DFT results

- AgAu$_2$Pd$_3$Sn$_6$ in C2/m, (100) surface plane, film thickness 6.6 Å: r2SCAN meta-GGA D(E) averaged from about 0.2 eV below to about 0.2 eV above E$_F$ 0.401 states/eV per atom